First-principles data

DFT-PBEsol gives Ni2IrCuAl2 [P-4m2] a computed band gap of 0.00 eV.
PW91 gives ordered Sn0.75Ge0.25O2 [Pmmm] a computed band gap of 0.44 eV.